Computed values

[r²SCAN+rVV10] ordered PtS₀.₅Se₁.₅ [P1, no. 1] (remark: doubtful: it includes the strain energy of another functional's geometry): E − E(Pm ordering) = -0.115 meV/atom
[PET-OMat-S (machine-learned potential)] NaYZr₂O₆ [Amm2, no. 38]: V/N = 14 Å³/atom
[PBEsol] In5GaSe6, sheet, +0.75% biaxial strain in its plane: E_strained − E_unstrained = 0.802 meV/atom, average in-plane stress (tensile positive) = 0.535 N/m
[CHGNet 0.3.0 (machine-learned potential)] ordered HgSe₀.₅Te₀.₅ [R3m, no. 160], using the Cd₂SeTe cell parameters (remark: without LO-TO splitting): highest phonon wavenumber at q = 0 (without LO–TO splitting) = 112 1/cm